Task: estimate the LDA on PBEsol geometries result for a random distribution of nickel vacancies in cubic trinickel aluminide (Ni3Al) in Pm-3m, no. 221 (defect concentration 16% on the Ni sublattice, 12.0 per 100 sites overall, FM starting configuration) (remark: any ferromagnetism of this host is weak, and may not be real; a cell changed shape, which a film might not allow).
Answer: mean size of an atom's magnetic moment 0.00 μB and largest size of an atom's magnetic moment 0.03 μB